| crystal | system | theory | remark | result |
|---|---|---|---|---|
| Mo(110), with half a layer of O in threefold hollows (2×1) | inhibitor layer of butanethiol (bound by BuSH → C4H9S* + ½ H2), 1.82 nm² cell | r2SCAN+rVV10 | this method missed its lab check on layers' densities and losses | coverage-dependent reaction energy per added molecule (3.3 to 3.9 molecules per nm²) -1.55 eV; coverage-dependent reaction energy per added molecule (3.9 to 4.4 molecules per nm²) -0.99 eV; coverage-dependent reaction energy per added molecule (4.4 to 5 molecules per nm²) -1.00 eV; coverage-dependent reaction energy per added molecule (5 to 5.5 molecules per nm²) -0.42 eV |
| free-standing graphene sheet with a six-atom vacancy (one ring), O substituted at its 6 edge sites and one Cl2 molecule on top | - | r2SCAN+rVV10 | r2SCAN+rVV10 missed its lab check on the few such cases measured | relative energy of the membrane-crossing TS (free gas + sheet = 0) 0.41 eV; adsorption energy at the physisorption minimum (negative for binding) -0.273 eV; adsorption energy in the well inside the pore (vs. free gas, negative if bound) 0.141 eV; through-plane migration barrier (physisorbed state → TS) 0.68 eV; energy barrier from the in-pore well to the highest point of the permeation path 0.269 eV |